Computed values

Formula & Symmetry & Method & Result \\
\hline
Sn$_2$Ge$_2$SSe$_7$ & Cm, no. 8 & SCAN & computed band-gap energy 0.21 eV \\
YScO$_3$ & P6$_3$/mmc, no. 194 & MACE-MPA-0 (machine-learned potential) & V/N 13.9 Å³/atom \\